BPSG oxide with atomic ratios B/Si = 3/14 and P/Si = 2/14 (simulation cell Si28B6P4O75), reaction P-O + NH3 → P-NH2 + H-O of one molecule with one P-O bond, attack at P in 4-fold O coordination, leaving O attached to 1 B and 1 P with a bond angle of 110°, at one 1.56 Å bond selected for a low-energy TS / PBE0-D3(BJ) on r2SCAN+rVV10 geometries (remark: not checked against measurements; the glass is a bond-switching model; other bonds change too; includes a lasting rearrangement of the glass) / energy of the molecule beside the bond before it reacts (relative to the free gas and the empty glass) -0.35 eV
unpassivated silicon (100) in the p(2×2) tilted-dimer structure, Si atom (in SiH3; bonded to 3 H, and to Si of the surface) of reacted SiH3Cl (split into SiH3 (on Si) and Cl (on Si)), areal coverage of 0.85 per square nanometer / HSE06 ΔSCF on r2SCAN+rVV10 geometries (remark: its lab check passed, but had no case like this; other products may be lower) / core-level Si 2p3/2 binding energy (from the vacuum level of the adsorbate-free surface, calibrated to one measured line) 105.17 eV / core-level Si 2p3/2 binding-energy shift (relative to the substrate's own line) 0.88 eV
Sn single atom on pristine 1T-phase PtS2 monolayer, free-standing, at the first-order saddle point of the penetration path / r2SCAN+rVV10 / deformation energy of the sheet 7.31 eV
a-HfO2 (6.7 OH/nm²), reaction butanal → C4H7O* + H* (as an enolate), A = 1.19 nm² per cell / optB88-vdW//r2SCAN+rVV10 (remark: not checked against measurements; one patch of a glass that a learned potential made) / reaction energy (from the separated reactants to the adsorbed products, with the surface annealed) -0.91 eV
N_O defect in a-In-Ga-O (In/Ga = 1/2), n-type limit (EF at the CBM), references ½N2 and ½O2 / DFT-HSE06 (remark: a learned potential made the glass; not checked against measurements, and a related check on crystals missed) / standard deviation over sites of the formation energy (charge +1) 0.45 eV / standard deviation over sites of the formation energy (charge -1) 0.42 eV
the gas-phase reaction SiF3(NCO) → SiF3 + NCO / a collision-limit estimate on CCSD(T)//PBE0-D3(BJ) (remark: not checked against measurements) / log10 of an upper bound on the high-pressure rate constant in s⁻¹ (200 °C) -40.7 / log10 of an upper bound on the high-pressure rate constant in s⁻¹ (300 °C) -30.4 / log10 of an upper bound on the high-pressure rate constant in s⁻¹ (400 °C) -23.1
bare W(110) slab, reaction Hf(MeCp)2Me(OMe) → Hf(MeCp)2(OMe)* + Me* (Hf(MeCp)2Me(OMe) = methoxo(methyl)bis(methylcyclopentadienyl)hafnium) at a full inhibitor layer of butylphosphonic acid (bound by BuPO3H2 → PC4H10O3* + ½ H2; 5.4 per nm²), A = 1.48 nm² per cell / r2SCAN+rVV10 (remark: not checked against measurements; a surface atom is drawn up, over an unknown barrier; from a constrained structure, not a true saddle; its electronic state is in doubt; the inhibitors move aside, over an unknown barrier) / transition-state energy (relative to the separated reactants) 11.43 eV / activation barrier (from the adsorbed state) 12.05 eV / shift of the transition-state energy by the inhibitor (inhibited less uninhibited surface, each at its best site) 14.51 eV
amorphous SiO2 with 4.1 OH per nm², etch step (*O)2SiF2 + Cl2(g) → (*O)SiClF2 + *OCl (Cl2 breaking the Si-O back bond; once the site has reacted with 1 HF), at the Si that starts bonded to F at 1.57, F at 1.58, O at 1.61 and O at 1.61 Å, whose 1.61 Å bond breaks, 1.45 nm² cell / r2SCAN+rVV10 (remark: one patch of a glass that a learned potential made; one site of one small amorphous model; the surface is metastable, as it has a lower form) / change in the cell's outward dipole (with the products adsorbed, from the surface before the step) 0.03 e Å
hybrid organosilica glass (SiCOH) with CH2 substituted for one in four bridging oxygens (simulation cell Si32C16O48H32), reaction Si-O + NH3 → Si-NH2 + H-O of one molecule with one Si-O bond, one site chosen for a low-lying TS, d(Si–O) = 1.62 Å, ∠Si–O–Si = 135°, 4 O on the attacked Si, 2 Si on the leaving O / PBE0-D3(BJ) on r2SCAN+rVV10 geometries (remark: the same calculation in r2SCAN+rVV10 missed its lab check on reaction energies; the glass is a bond-switching model) / reaction energy (from the free gas and the empty glass, negative if favourable) 0.31 eV
the reaction SiClN(CH3)2* → N(CH3)2* + SiCl* on Si-terminated tetragonal MoSi2(112) / RPBE//rev-vdW-DF2 / activation barrier from the adsorbed reactant 0.11 eV
bare NiAl(110), C atom (bonded to 3 H and O; one of 4 alike) of intact adsorbed Ti(OMe)4, coverage 1.08 per nm² / RPBE ΔSCF on r2SCAN+rVV10 geometries (remark: its lab check passed, but had no case like this) / core-level C 1s binding energy (from the Fermi level, calibrated to one measured line) 286.33 eV
2H-WS2 (space group P63/mmc), H on S's site / DD-RSH-CAM (remark: this method missed its lab check on levels) / zero phonon line (hole capture at charge -1) 0.98 eV / relaxation energy (hole capture at charge -1) 0.07 eV / emission peak if radiative (hole capture at charge -1) 0.91 eV / emission width at 300 K (hole capture at charge -1) 0.14 eV
clean C54-TiSi2(001) slab, surface Si atom (bonded to Si and 4 Ti, and to Hf of the adsorbate; 0.2 Å above the adsorbate-free surface's top heavy atom) beside intact adsorbed HfCp(NMe2)3, areal coverage of 0.64 per square nanometer / RPBE ΔSCF on r2SCAN+rVV10 geometries (remark: its lab check passed, but had no case like this; the thin slab distorts; the surface is metastable, as it has a lower form; partly dissociated, with a bond stretched by over 18%) / core-level Si 2p3/2 binding energy (from the Fermi level, calibrated to one measured line) 99.04 eV / core-level Si 2p3/2 binding-energy shift (relative to the substrate's own line) -0.04 eV
F–Tl pair (neutral atoms, isolated), lowest-energy electronic solution found, vs. two non-interacting atoms / scalar-relativistic r2SCAN (remark: not checked against measurements; lacks spin-orbit coupling, which matters here) / interaction energy (0.9 Å apart) 136.8 eV / interaction energy (1 Å apart) 85.83 eV / interaction energy (1.1 Å apart) 53.25 eV / interaction energy (1.2 Å apart) 31.73 eV / interaction energy (1.3 Å apart) 17.47 eV / interaction energy (1.4 Å apart) 8.409 eV
wz-Al0.75Sc0.25N with Hf and compensating vacancies on 6.25% and 2.08% of the cation lattice sites, respectively, (0001) film, in-plane biaxial strain 0%, a single quasi-random Al32Sc12Hf3N48 configuration / r2SCAN+rVV10 / density 3.952 g/cm³ / effective polar phonon frequency (perpendicular to c) 611 cm-1 / effective polar phonon frequency (along c) 449 cm-1
zincite (zinc monoxide), substitutional ruthenium on the zinc site (Ru_Zn), charge +1, spin 5/2, about C3v symmetry, nucleus: O with 3 Zn at 2.02 Å and 1 Ru at 2.05 Å, 2.05 Å from the atom with the most spin, mean of 4 alike / r2SCAN on HSE06 geometries / quadrupole coupling eQVzz/h of ¹⁷O -0.15 MHz / net spin on the atom (in its Voronoi cell) 0.284 electrons
HfCl4···SiH(NH2)3 reactant complex on the gas-phase pathway to HfHCl3 + SiCl(NH2)3, singlet; second reactant: a molecular model of a hydride on nitride; surface modeled: silicon nitride / r2SCAN-D4//ωB97X-D3(BJ) (remark: not checked against measurements) / enthalpy at 298 K relative to the separated reactants -139.5 kJ/mol
interstitial Li in a-SiCN:H with 39 at.% H, in charge state +1, EF = (E_VBM + E_CBM)/2, averaged over the most favourable site per cell / PBEsol on r2SCAN geometries (remark: not checked against measurements; the glass is a bond-switching model; the glass settled further in some cells) / solution energy (against bulk Li) -0.57 eV / solution energy (against a free Li atom) -2.25 eV
clean Mo(110) vs. a-Si3N4, σ(NH2) = 4.3 nm⁻², σ(NH) = 4.3 nm⁻², initial uptake of Mo(CO)6 after the inhibitor benzenethiol (100 Pa; a layer with a one-molecule gap in each cell wherever it stays), partial pressure of the precursor: 10 Pa / transition-state theory on r2SCAN+rVV10 (no better than guessing on published processes) (remark: this method missed its lab check on sticking probabilities; first steps on ideal surfaces, not a film's selectivity; one patch of a glass that a learned potential made; the slab has a lower form; this approach missed its lab check on selectivity; uptake on Mo(110) may be too high) / log10 of the uptake rate on Mo(110) over that on Si3N4 (150 °C) 11.8 / log10 of the uptake rate on Mo(110) over that on Si3N4 (250 °C) 10.3 / log10 of the uptake rate on Mo(110) over that on Si3N4 (350 °C) 9.3
second transition state in the aqueous cleavage of the Ge-Ge bond of GeH2(GeH3)-GeH3 (a cluster model of germanium) by water (helped by NH3), 3 further explicit waters, etchant at 1 mol/L, direct path with no adduct; at this point: H transfer / B3LYP-D4/C-PCM / Ge-Ge distance (bond to the leaving group) 4.177 Å / magnitude of the imaginary frequency 1331 cm-1
As atom with a dangling bond and two back bonds to Ga near the boundary between Al2O3 and As-terminated (001) GaAs, 0.7 Å into the GaAs from interface 1, the upper As-terminated (001) face of GaAs against Al2O3, total charge 0, reaction: among the atoms of As• + H2O, a step that breaks O-H and forms As-H and Al-O / LC-ωPBE (remark: one path at one site in one model; a more direct path may be much lower; not checked against measurements) / energy of the transition state relative to the neutral dangling bond alone and H2O in the gas -0.44 eV
Be–In pair (neutral atoms, isolated), lowest-energy electronic solution found, vs. two non-interacting atoms / scalar-relativistic PBE0 (remark: not checked against measurements) / interaction energy (0.4 Å apart) 793.7 eV / interaction energy (0.45 Å apart) 583.4 eV / interaction energy (0.5 Å apart) 441.9 eV / interaction energy (0.6 Å apart) 266.5 eV / interaction energy (0.7 Å apart) 160.9 eV / interaction energy (0.8 Å apart) 98.51 eV
beta-gallium sesquioxide, hydrogen-nitrogen pair (H_i–N_O), charge +1, spin 1/2, on the O site with 3 Ga at a mean 1.87 Å, about C1 symmetry, nucleus: Ga with 4 O at 1.81 to 1.88 Å, 3.4 Å from the atom with the most spin / DD-PBE0 on HSE06 geometries (remark: this charge is never the stable one; the isotropic part lacks core polarization) / isotropic ⁶⁹Ga hyperfine coupling a -6.44 MHz / axial ⁶⁹Ga hyperfine coupling b (A∥ = a + 2b) 0.38 MHz
bare (111) facet of bixbyite-structured In2O3, reaction In* + WCl6(g) → [1 W in In's place, with 3 Cl adsorbed]* + InCl3(g) at a top In atom (originally bonded to 5 O), surface area of 1.78 nm² per cell / ωB97M-V//r2SCAN+rVV10 (remark: not checked against measurements) / reaction energy of the conversion -6.47 eV